Q: What does PET-OMAD-S (machine-learned potential) give for YRh4CuGa2 in P4/mmm, no. 123?
A: The GH is 65.05 GPa, the Hill-averaged Young's modulus is 173.3 GPa, the second-order elastic constant C11 is 268.1 GPa, the second-order elastic constant C12 is 102.8 GPa, the second-order elastic constant C13 is 144.7 GPa and the second-order elastic constant C33 is 231.6 GPa.

Task: estimate the PET-OMat-S (machine-learned potential) result for Pb5C4Ge in I-4m2 (-0.5% biaxial strain in the (001) plane).
Answer: min. optical phonon freq. at Γ (imag. as negative) 32.36 1/cm

Task: estimate the DFT (PBEsol) result for TiRhAs in F-43m, no. 216.
Answer: second-order elastic constant C44 75.74 GPa, Poisson's ratio (Voigt–Reuss–Hill average) 0.345, vL (polycrystal) 5.785 km s⁻¹, S-wave velocity of the polycrystalline material 2.814 km s⁻¹ and Debye temperature from elastic constants 369.8 K

Q: What does r2SCAN meta-GGA give for LiRhS2 in R-3m, no. 166?
A: The hole conductivity effective mass (directional harmonic mean) is 1.574 m_0.

Q: What does r2SCAN meta-GGA give for ScGa4AlN6 in P3m1, no. 156?
A: The min. optical phonon freq. at Γ (imag. as negative) is 56.83 1/cm, the average high-frequency dielectric constant is 5.508, the n_avg (long-wavelength limit, mean over directions) is 2.347 and the extraordinary minus ordinary refractive index is -0.029.

Q: What does r2SCAN+rVV10 give for TiMoS2Te2 in P-6m2?
A: The total magnetic moment per atom is 0.0 Bohr magnetons per atom.

Task: estimate the HSE06 hybrid DFT result for B6P2AsSb3 in P3m1, no. 156.
Answer: me* 0.37 m_0

Task: estimate the AM05 result for In2TaAlB8 in P6/mmm, no. 191.
Answer: formation energy per atom 0.0 eV atom⁻¹